Computed values

## Ir(111)/InSe(0001) (P-6m2) interface
r²SCAN+rVV10 results
remark: this method failed a lab check: work of separation
W_sep: 0.85 J m-2

## P63/mmc MoS2(0001) on P63/mmc MoTe2(0001)
r²SCAN+rVV10 with HSE06 band edges results
valence band lineup (MoS2 measured from MoTe2): -0.32 eV
conduction band lineup (MoS2 measured from MoTe2): -0.08 eV
lab value: the interface of MoTe2 with MoS2: valence band offset 0.9 eV (in size, atomically thin van der Waals heterostructure, XPS and UV-Vis absorption), conduction band offset 0.46 eV (in size, atomically thin van der Waals heterostructure, XPS and UV-Vis absorption)

## β-AlGaO3/β-Al0.25Ga1.75O3 on β-Al0.25Ga1.75O3(010)
a dielectric-dependent hybrid+SOC results
conduction band lineup (β-Al0.25Ga1.75O3 measured from β-AlGaO3): -0.840 eV
computed energy gap of β-AlGaO3: 6.194 eV
computed energy gap of β-Al0.25Ga1.75O3: 5.310 eV

## TiSi2/6H-SiC(000-1) contact
r²SCAN with HSE06 band edges results
remark: this method failed its lab check
Schottky barrier height for electrons: 1.37 eV
Schottky barrier height for holes: 1.54 eV